With harmonic transition-state theory on RPBE//rev-vdW-DF2, we obtain for Mo(NH2)Br2* + H* → Mo(NH2)Br* + HBr* on the Mo/N-terminated β-Mo2N(001) surface (remark: close to its periodic image, so may depend on the cell's size; no saddle, and the path may rise further) a lg(k_f/s⁻¹) at 200 °C, site-normalised, unit coverages of -9.2, a lg(k_f/s⁻¹) at 300 °C, site-normalised, unit coverages of -5.2 and a lg(k_f/s⁻¹) at 400 °C, site-normalised, unit coverages of -2.4.
With harmonic transition-state theory on RPBE//rev-vdW-DF2, we obtain for the reaction C2H2* → 2 CH* on Rh(111) precovered with 6.0 CO per nm² (1.01 nm² cell) a log10(k_f/s⁻¹) at 200 °C of 6.2, a log10(k_f/s⁻¹) at 300 °C of 7.4, a log10(k_f/s⁻¹) at 400 °C of 8.2 and a log10 of the reverse rate constant in s⁻¹ at 300 °C, per site at unit coverages of 3.5.
Calculations on the dissociation of adsorbed CCN into adsorbed C2 and N on the Al/Ni-terminated NiAl(110) surface with harmonic transition-state theory on RPBE//rev-vdW-DF2 yield a log10(k_f/s⁻¹) at 200 °C of -12.4, a log10(k_f/s⁻¹) at 300 °C of -8.2, a log10(k_f/s⁻¹) at 400 °C of -5.2 and a log10 of the reverse rate constant in s⁻¹ at 300 °C, per site at unit coverages of -4.5.
With harmonic transition-state theory on r²SCAN+rVV10//rev-vdW-DF2, we obtain for the reaction W(OH)Cl4* → WCl4* + OH* on Si-terminated tetragonal WSi2(112) (remark: the same calculation in rev-vdW-DF2 missed its lab check on barriers; the surface itself rearranges; a reactant or product has no intact minimum) a log10(k_f/s⁻¹) at 200 °C of 8.5, a log10(k_f/s⁻¹) at 300 °C of 9.4 and a log10(k_f/s⁻¹) at 400 °C of 10.0.
With harmonic transition-state theory on RPBE//rev-vdW-DF2, we obtain for the dissociation of adsorbed CF3CO into adsorbed CCF3 and O on Ir(111) a log10(k_f/s⁻¹) at 200 °C of -3.9, a log10(k_f/s⁻¹) at 300 °C of -0.9, a log10(k_f/s⁻¹) at 400 °C of 1.1 and a log10 of the reverse rate constant in s⁻¹ at 300 °C, per site at unit coverages of -3.2.
Calculations on the dissociation of adsorbed CH2C(C)OH into adsorbed CHC(C)OH and H on Cu(111) with harmonic transition-state theory on rev-vdW-DF2 (remark: this method missed its lab check on barriers) yield a log10(k_f/s⁻¹) at 200 °C of -0.9, a log10(k_f/s⁻¹) at 300 °C of 1.4, a log10(k_f/s⁻¹) at 400 °C of 3.1 and a log10 of the reverse rate constant in s⁻¹ at 300 °C, per site at unit coverages of 7.5.
With harmonic transition-state theory on RPBE//rev-vdW-DF2, we obtain for the reaction Ru(EtCp)(dmpd)* → Ru(CH3C(CH)CHC(CH2)CH3)(EtCp)* + H* on Ru(0001) precovered with 10.1 H per nm² (1.59 nm² cell, dmpd: 2,4-dimethylpentadienyl) (remark: the search may have missed a lower arrangement of the layer; may be too fast, as any rise to the separated fragments isn't counted; the reactant is unbound in this method, so this means little) a log10(k_f/s⁻¹) at 200 °C of -2.7, a log10(k_f/s⁻¹) at 300 °C of 0.1 and a log10(k_f/s⁻¹) at 400 °C of 2.0.
Calculations on the reaction W((CH3)3CN)2* + O* → W(CH3C(CH2)(CH3)N)((CH3)3CN)* + OH* on W(110) with harmonic transition-state theory on optB88-vdW//rev-vdW-DF2 (remark: the same calculation in rev-vdW-DF2 missed its lab check on barriers) yield a lg(k_f/s⁻¹) at 200 °C, site-normalised, unit coverages of -5.4, a lg(k_f/s⁻¹) at 300 °C, site-normalised, unit coverages of -2.4 and a lg(k_f/s⁻¹) at 400 °C, site-normalised, unit coverages of -0.4.
With harmonic transition-state theory on r²SCAN+rVV10//rev-vdW-DF2, we obtain for transfer of NO from adsorbed Ni(NO) to the Ni(111) surface, leaving a Ni adatom (remark: the same calculation in rev-vdW-DF2 missed its lab check on barriers; a ligand is bound by another atom than usual) a log10(k_f/s⁻¹) at 200 °C of 10.4, a log10(k_f/s⁻¹) at 300 °C of 10.8 and a log10(k_f/s⁻¹) at 400 °C of 11.2.
Calculations on the surface reaction Al(CH3)2Cl* + TiBr4* ⟶ Al(CH3)2BrCl* + TiBr3* on the Al-terminated Al3Ti(110) slab with harmonic transition-state theory on optB88-vdW//rev-vdW-DF2 (remark: the same calculation in rev-vdW-DF2 missed its lab check on barriers; an adsorbate has partly split; the program warned about an electronic state; only an estimate, as no saddle converged) yield a lg(k_f/s⁻¹) at 200 °C, site-normalised, unit coverages of 8.1, a lg(k_f/s⁻¹) at 300 °C, site-normalised, unit coverages of 9.0 and a lg(k_f/s⁻¹) at 400 °C, site-normalised, unit coverages of 9.7.
With harmonic transition-state theory on RPBE//rev-vdW-DF2, we obtain for the dissociation of adsorbed CH3CH2CC into adsorbed CH3CHCC and H on the Co/Si-terminated CoSi2(110) surface a log10(k_f/s⁻¹) at 200 °C of 1.9, a log10(k_f/s⁻¹) at 300 °C of 3.7, a log10(k_f/s⁻¹) at 400 °C of 5.0 and a log10 of the reverse rate constant in s⁻¹ at 300 °C, per site at unit coverages of 8.3.
Calculations on the surface reaction cyclo[CH(SiCl2)CHCHCHCH]* → cyclo[CH(SiCl)CHCHCHCH]* + Cl* over the Si-terminated (111) plane of NiSi2 with harmonic transition-state theory on optB88-vdW//rev-vdW-DF2 (remark: the same calculation in rev-vdW-DF2 missed its lab check on barriers) yield a log10(k_f/s⁻¹) at 200 °C of 2.7, a log10(k_f/s⁻¹) at 300 °C of 4.4, a log10(k_f/s⁻¹) at 400 °C of 5.7 and a log10 of the reverse rate constant in s⁻¹ at 300 °C, per site at unit coverages of 5.5.
With harmonic transition-state theory on r²SCAN+rVV10//rev-vdW-DF2, we obtain for the elementary step cyclo[CCHCHCHCH]* → cyclo[CCCHCHCH]* + H* on the Co/Si-terminated CoSi(100) surface (remark: the same calculation in rev-vdW-DF2 missed its lab check on barriers; the slab's lower magnetic state isn't used) a log10(k_f/s⁻¹) at 200 °C of 7.5, a log10(k_f/s⁻¹) at 300 °C of 8.4, a log10(k_f/s⁻¹) at 400 °C of 9.1 and a log10 of the reverse rate constant in s⁻¹ at 300 °C, per site at unit coverages of 11.9.
Calculations on the reaction Ta((CH3)3CN)* → TaN* + CH3C(CH3)CH3* on N-terminated ε-TaN(10-11) with harmonic transition-state theory on rev-vdW-DF2 (remark: this method missed its lab check on barriers; a lower path, on which other bonds change too, may exist; the barrier may be too low, as DFT didn't follow the whole path) yield a log10(k_f/s⁻¹) at 200 °C of 0.9, a log10(k_f/s⁻¹) at 300 °C of 3.1, a log10(k_f/s⁻¹) at 400 °C of 4.6 and a log10 of the reverse rate constant in s⁻¹ at 300 °C, per site at unit coverages of -3.7.
Calculations on the dissociation step *AlH(CH3)Cl → *AlHCl + *CH3 on the (110) facet of RhAl terminated by both Al and Rh with harmonic transition-state theory on optB88-vdW//rev-vdW-DF2 (remark: the same calculation in rev-vdW-DF2 missed its lab check on barriers) yield a log10(k_f/s⁻¹) at 200 °C of 5.3, a log10(k_f/s⁻¹) at 300 °C of 6.5, a log10(k_f/s⁻¹) at 400 °C of 7.4 and a log10 of the reactive sticking coefficient at 300 °C of 0.0.
Calculations on N atom transfer from adsorbed HCN to the Si-terminated NbSi2(10-12) surface, leaving CH* with harmonic transition-state theory on r²SCAN+rVV10//rev-vdW-DF2 (remark: the same calculation in rev-vdW-DF2 missed its lab check on barriers; the barrier may be far too high, as the path may not begin at the reactant's lowest pose) yield a log10(k_f/s⁻¹) at 200 °C of 2.8, a log10(k_f/s⁻¹) at 300 °C of 4.7, a log10(k_f/s⁻¹) at 400 °C of 6.0 and a log10 of the reactive sticking coefficient at 300 °C of 0.0.
With harmonic transition-state theory on optB88-vdW//rev-vdW-DF2, we obtain for the reaction CH3NCCH2* → CH2CNCH2* + H* on Al-terminated RuAl(100) (remark: the same calculation in rev-vdW-DF2 missed its lab check on barriers; the barrier may be too low, as DFT didn't follow the whole path) a log10(k_f/s⁻¹) at 200 °C of 3.7, a log10(k_f/s⁻¹) at 300 °C of 5.3, a log10(k_f/s⁻¹) at 400 °C of 6.5, a log10 of the reverse rate constant in s⁻¹ at 300 °C, per site at unit coverages of 6.2 and a log10 of the reactive sticking coefficient at 300 °C of 0.0.
Calculations on the dissociation of adsorbed MoOF into adsorbed MoO and F on Mo(111) with harmonic transition-state theory on rev-vdW-DF2 (remark: this method missed its lab check on barriers) yield a log10(k_f/s⁻¹) at 200 °C of 8.7, a log10(k_f/s⁻¹) at 300 °C of 9.4, a log10(k_f/s⁻¹) at 400 °C of 10.0 and a log10 of the reverse rate constant in s⁻¹ at 300 °C, per site at unit coverages of 11.0.
Calculations on the reaction Me-amd* → CH3NC(CH2)NCH3* + H* on Si-terminated IrSi(011) (axes b < a < c) (Me-amd: N,N'-dimethylacetamidinate) with harmonic transition-state theory on rev-vdW-DF2 (remark: this method missed its lab check on barriers) yield a log10(k_f/s⁻¹) at 200 °C of 1.8, a log10(k_f/s⁻¹) at 300 °C of 3.7, a log10(k_f/s⁻¹) at 400 °C of 5.1 and a log10 of the reverse rate constant in s⁻¹ at 300 °C, per site at unit coverages of 8.8.
Calculations on the reaction Co(EtCp)2* + O* → Co(cyclo[C(CHCH3)CHCHCHCH])(EtCp)* + OH* on Co(0001) with harmonic transition-state theory on optB88-vdW//rev-vdW-DF2 (remark: the same calculation in rev-vdW-DF2 missed its lab check on barriers; no saddle, and the path may rise further) yield a lg(k_f/s⁻¹) at 200 °C, site-normalised, unit coverages of 3.2, a lg(k_f/s⁻¹) at 300 °C, site-normalised, unit coverages of 4.8, a lg(k_f/s⁻¹) at 400 °C, site-normalised, unit coverages of 6.0 and a log10 of the reverse rate constant in s⁻¹ at 300 °C, per site at unit coverages of 2.3.
Calculations on the reaction Al(CH3CH(CH2)CH3)(CH2CHCH2)* → Al(CH2CHCH2)* + CH3CH(CH2)CH3* on Al/Co-terminated CoAl(110) with harmonic transition-state theory on r²SCAN+rVV10//rev-vdW-DF2 (remark: the same calculation in rev-vdW-DF2 missed its lab check on barriers; the slab's lower magnetic state isn't used) yield a log10(k_f/s⁻¹) at 200 °C of 2.3, a log10(k_f/s⁻¹) at 300 °C of 3.9, a log10(k_f/s⁻¹) at 400 °C of 5.1 and a log10 of the reverse rate constant in s⁻¹ at 300 °C, per site at unit coverages of 3.5.
With harmonic transition-state theory on r²SCAN+rVV10//rev-vdW-DF2, we obtain for the elementary step Pt(CH2CHCH2)2* → Pt(CH2CHCH2)(CH2CHCH)* + H* on the Si-terminated (011) surface of PtSi (axes b < a < c) (remark: the same calculation in rev-vdW-DF2 missed its lab check on barriers; the barrier may be too low, as DFT didn't follow the whole path) a log10(k_f/s⁻¹) at 200 °C of 3.3, a log10(k_f/s⁻¹) at 300 °C of 4.9, a log10(k_f/s⁻¹) at 400 °C of 6.0, a log10 of the reverse rate constant in s⁻¹ at 300 °C, per site at unit coverages of 0.6 and a log10 of the reactive sticking coefficient at 300 °C of 0.0.
With harmonic transition-state theory on r²SCAN+rVV10//rev-vdW-DF2, we obtain for the reaction SiHN(C(CH3)(NCH3))(CH3)* → Me-amd* + SiH* on Sc/Si-terminated ScSi(010) (axes c < a < b) (Me-amd: N,N'-dimethylacetamidinate) (remark: the same calculation in rev-vdW-DF2 missed its lab check on barriers; the program warned about an electronic state) a log10(k_f/s⁻¹) at 200 °C of 12.4, a log10(k_f/s⁻¹) at 300 °C of 12.5, a log10(k_f/s⁻¹) at 400 °C of 12.5 and a log10 of the reverse rate constant in s⁻¹ at 300 °C, per site at unit coverages of 0.4.
Calculations on H2O* → OH* + H* on the Si/Ti-terminated C54-TiSi2(131) surface (lattice parameters a < b < c) with harmonic transition-state theory on r²SCAN+rVV10//rev-vdW-DF2 (remark: the same calculation in rev-vdW-DF2 missed its lab check on barriers) yield a log10(k_f/s⁻¹) at 200 °C of 8.3, a log10(k_f/s⁻¹) at 300 °C of 9.0, a log10(k_f/s⁻¹) at 400 °C of 9.5, a log10 of the reverse rate constant in s⁻¹ at 300 °C, per site at unit coverages of 2.8 and a log10 of the reactive sticking coefficient at 300 °C of 0.0.